Simulation summary

According to r2SCAN ΔSCF on r2SCAN+rVV10 geometries, an F atom (bonded to C; one of 2 alike) of intact adsorbed CF2 on bare AlN (10-10) substrate (coverage 1.08 per nm²) (remark: not checked against measurements; at best metastable, as a reacted form is lower) has a F 1s binding energy shift relative to F bonded to C in gas-phase CF₂ of -4.81 eV, an initial-state component of the F 1s binding energy shift with respect to F bound to C in gaseous CF₂ of -2.69 eV and a final-state term of ΔBE(F 1s) vs. gas-phase CF₂ (reference F bonded to C) of -2.12 eV.